Calculations on Re18SeN5 (P2) (middle pair) with PBEsol yield a shortest Se–Se distance of 4.919 Å.